Simulation summary

compound & symmetry & theory & calculated band gap [eV] & experiment \\
\hline
C & Immm, No. 71 & HSE06 & 1.4 & C (diamond, Fd-3m): band gap 5.45 eV (298 K) \\
InGaO3 & R-3 & GW (G₀W₀@r²SCAN) & 3.8 & InGaO3 (β-Ga2O3 type, C2/m): band gap 3.3 eV (approximate) \\
NaPuVF$_{6}$ & P-31c, No. 163 & r²SCAN+U & 1.0 & - \\
Li$_{2}$Ag$_{4}$P$_{6}$O$_{18}$·2H$_{2}$O & P-1, No. 2 & r²SCAN & 2.9 & - \\
Tl$_{2}$MnZr$_{2}$Te$_{6}$ & C2/m, No. 12 & HSE06 & 0.6 & - \\
RbSe$_{6}$ & C2/c, No. 15 & HSE06 & 0.0 & - \\
LaIO$_{5}$ & C2/c, No. 15 & HSE06 & 3.0 & - \\
KAlGe$_{2}$O$_{6}$ & C2/c, No. 15 & HSE06 & 5.3 & - \\